According to rVV10, Sn₃Ge₂S₅Se₅ [Cm] (remark: without LO-TO splitting) has a highest phonon wavenumber at q = 0 (without LO–TO splitting) of 305 cm⁻¹.
At the rVV10 level, an Al-for-Si substitution (AlSi) in 1T-silicon ditelluride (4.17% Al) shows a N(E) within ~0.4 eV of EF of 0.572 states/eV per atom.
At the PBEsol level, CdFeC2O6 [R-3] shows a maximum site-projected spin moment of 3.588 μ_B.
At the HSE06 level, a Sn-for-Si substitution (SnSi) in zinc metasilicate [Ibam] (25% Sn) shows a calculated widest DOS gap near the Fermi level EF of 4.409 eV and a calculated occupied-unoccupied gap of 4.409 eV.